At the HISS level, interstitially incorporated H close to where an amorphous SiO2 film meets a single layer of MoS2 (0.4 Å into the monolayer MoS2 from interface 2, bonded to 1 O at charge +1, bonded to 1 S at charge -1, Fermi level at the VBM of monolayer MoS2, against H2 molecules) (remark: one site in one model; not checked against measurements) shows a defect formation energy in charge state 0 of 1.38 eV and a defect formation energy in charge state -1 of 3.37 eV.
According to rev-vdW-DF2//r2SCAN+rVV10, the reaction O(g) → O(surface) on initially bare Ir(111), after adsorbing 5.2 O per nm² (0.76 nm² cell) (remark: r2SCAN+rVV10 missed its lab check) has a coverage-averaged reaction energy, 0 → this coverage of -4.90 eV.
According to B2GP-PLYP-D3(BJ)//ωB97X-D3(BJ), the gas-phase dissociative ionization e⁻ + Co(C2Me2)(CO)2(NO) → Co(CO)2(NO)⁺ + MeC≡CMe + 2 e⁻ (C2Me2: 2-butyne) (remark: not checked against measurements) has a thermochemical threshold at 0 K of 8.44 eV.
According to r2SCAN+rVV10, the reaction Zn-O + H2 → Zn-H + H-O of one molecule with one Zn-O bond in non-crystalline Zn2SiO4 (reaction product at a typical 1.87 Å bond, attacked Zn 4-fold coordinated by O, leaving O bound to 1 Si and 2 Zn at 111° and 127° to the bond) (remark: a learned potential made the glass; reducing the cations instead may be far more favourable) has an interatomic distance from the attacked Zn center to the leaving-group O of 2.62 Å, a Zn–H distance (attacked atom to the molecule's attacking atom) of 1.54 Å, a H–H separation between the attacking and transferring atoms of the molecule of 1.39 Å and a r(leaving O···transferred H) of 1.00 Å.
At the r2SCAN level, an O atom (bonded to 2 In and 2 Zn; 3.40 Å from the defect) at an O vacancy (charge +2; the missing O was bonded to 1 In and 3 Zn; nearest metals Zn at 2.2 Å, In at 2.3 Å, Zn at 2.3 Å, Zn at 2.9 Å and Zn at 3.7 Å) in a-InGaZnO (In:Ga:Zn = 5:1:6) (remark: not checked against measurements; a learned potential made the glass; includes a lasting rearrangement of the glass; without the cell's charged background, about 0.2 eV higher per unit of positive charge; with the core hole its sign may differ) shows an initial-state O 1s core-level shift (CLS) from the mean O binding energy in the defect-free film of 0.60 eV and an O 1s binding energy shift in the initial-state approximation, relative to the same atom without the defect of 0.13 eV.
According to r2SCAN, an O atom (bonded to 3 Ga; 3.52 Å from the defect) at interstitial H (charge -1; as a hydroxyl; nearest metals Ga at 2.4 Å, Zn at 2.5 Å, Zn at 2.5 Å, Ga at 2.8 Å and Ga at 3.0 Å) in non-crystalline Ga-Zn oxide of metal composition Ga:Zn = 1:1 (remark: such values missed their lab check; a learned potential made the glass; metals trap two of the electrons) has a ¹⁷O quadrupole coupling C_Q (eQV_zz/h) of 5.99 MHz and an EFG asymmetry parameter η of 0.26.
At the HSE06 level, Pt on Ba's site in rhombohedral BaTiO3 in R3m shows a zero-phonon line (ZPL) for electron capture at q = +1 of 2.46 eV, a relaxation energy E_rel (electron capture, initial charge +1) of 1.11 eV, a mean phonon energy Eph for capture of an electron by the +1 charge state of 69 meV, a lower limit on the Huang–Rhys factor for electron capture by a center of charge +1 of 16.2, a classical activation energy for non-radiative electron capture by a centre of charge +1 of 0.40 eV and an Eem (radiative e⁻ capture, initial charge +1) of 1.34 eV.
At the transition-state theory on rev-vdW-DF2//r2SCAN+rVV10 level, the etch step (*Ge)SiH3 + HCl(g) → *GeH + SiH3Cl(g) (HCl breaking the last Si-Ge back bond) on Ge(111) surface with each topmost Ge atom bonded to one H atom (in-plane cell area of 1.25 nm²) (remark: r2SCAN+rVV10 missed its lab check on barriers) shows a decadic logarithm of the barrier-crossing frequency per vacant site in s⁻¹ from the gas at 1 Torr and 25 °C of -16.1, a decadic logarithm of the barrier-crossing frequency per vacant site in s⁻¹ from the gas at 1 Torr and 250 °C of -8.3, a decadic logarithm of the barrier-crossing frequency per vacant site in s⁻¹ from the gas at 1 Torr and 600 °C of -4.0, a log10 of the rate constant in s⁻¹ for passage from the adsorbed state through the TS at 25 °C of -9.6 and a log10 of the rate constant in s⁻¹ for passage from the adsorbed state through the TS at 250 °C of -0.8.
According to rev-vdW-DF2, the ALD surface step NH3* + F* → NH2* + HF* on Mo(321) with 10.8 nm⁻² of preadsorbed F (A = 1.11 nm²) (remark: this method missed its lab check on clean surfaces' barriers) has a reverse barrier height, Eb,rev, from products at infinite separation on the surface of 0.39 eV.
At the LAK with a full core hole on r2SCAN geometries level, an O atom (neighbours In at 2.19 Å (which has 6 O), In at 2.20 Å (6 O), In at 2.24 Å (6 O), In at 2.36 Å (6 O), In at 2.46 Å (6 O)) in amorphous In-Ga-Zn oxide (In:Ga:Zn = 4:1:1) (defect-free, quenched sample 6, 1 eV broadening, energy scale calibrated to ZnO's measured peak) (remark: not checked against measurements; a learned potential made the glass) shows an O K-edge XAS peak cross-section (1st of 2 peaks) of 1.27 Mb and a cross section at the 2nd of 2 maxima in the O K-edge NEXAFS of 1.06 Mb.
According to DD-PBE0 on HSE06 geometries, scandium incorporated on the magnesium sublattice neighboring fluorine incorporated on the oxygen sublattice in periclase (magnesium monoxide) (charge +1, spin 1/2, about C2v symmetry, nucleus: Sc with 5 O at 2.12 to 2.20 Å and 1 F at 2.26 Å, part of the defect and with the most spin) (remark: transition-metal guests' couplings missed their lab check; the orbital term is left out, and may be large) has an isotropic component of the ⁴⁵Sc hyperfine interaction of -147 MHz and an anisotropic hyperfine constant b of ⁴⁵Sc (A∥ = a + 2b) of -42.1 MHz.
At the HSE06 ΔSCF on r2SCAN geometries level, an In atom (with a share of the trapped electrons; neighbours O at 2.12, 2.16, 2.30 and 2.32 Å; nearest metal Ga at 2.66 Å; 1.63 Å from the defect) at an O vacancy holding one H (charge -1; as H on metal; the missing O was bonded to 1 In, 1 Ga and 2 Zn; nearest metals In at 1.6 Å, Ga at 1.6 Å, Zn at 2.5 Å, Ga at 2.9 Å and Zn at 2.9 Å) in a-InGaZnO (In:Ga:Zn = 1:1:2) (remark: not checked against measurements; a learned potential made the glass; metals trap two of the electrons, and in HSE06 such forms are almost never as stable as charge +1; without the cell's charged background, about 0.2 eV higher per unit of positive charge) shows an In 3d chemical shift in binding energy, referenced to the average of all In sites in the defect-free film of -0.45 eV.
According to r2SCAN ΔSCF on HSE06 geometries, a Si atom (bonded to 3 O at 1.63 to 1.73 Å; 1.4 Å from the defect's centre; 0.9 Å into the amorphous SiO2 from the SiO2/HfO2 interface nearest the channel's upper face) at an O vacancy (charge 0; 1.0 Å into the amorphous SiO2 from the SiO2/HfO2 interface nearest the channel's upper face) in a stack of HfO2 on SiO2/Si(110) (remark: atoms' shifts narrowly missed their lab check; one small model of the interface; the frozen core made Si's shifts 12% too large in test molecules) has a defect-induced shift in the Si 2p binding energy of the same atom of -1.33 eV.
According to PBEsol on rescaled r2SCAN geometries, a suspended 0.81 nm diameter [2-1-10]-oriented nanowire of tantalum heminitride in #164 (12 atoms per unit cell, composition Ta8N4) (remark: not checked against measurements) has an E − E_bulk per atom at 0 K of 1.260 eV/atom and a (E − E_bulk)/A at 0 K (A the nominal surface area) of 3.10 J/m2.
At the r2SCAN+rVV10 level, the reaction O-Ta(NMe2)4* + H2O + H2O → O-Ta(NMe2)3(OH)* + HNMe2 + H2O (co-reactant's ligand exchange; following O-H* + Ta(NMe2)5 → O-Ta(NMe2)4* + HNMe2; the grafted Ta is bonded to one O of the surface) on SiO2(101) (α-cristobalite, 4.9 single silanols/nm²) (simulation cell of area 1.63 nm²) shows a post-reaction bond distance R(Ta-O) of the newly formed bond of 1.91 Å.
According to r2SCAN, O_i near the SiO2/4H-SiC interface on the polar c-plane faces (d = 7.2 Å into 4H-SiC, interface 1, 4H-SiC (0001) (Si face)/SiO2, q = +2: bonded to 1 C + 2 Si, q = -2: bonded to 4 Si) (remark: one site in one model; the same calculation in HSE06 missed its lab check) has a trap energy ET − EV for the 0/-2 transition, with EV of 4H-SiC of 2.07 eV.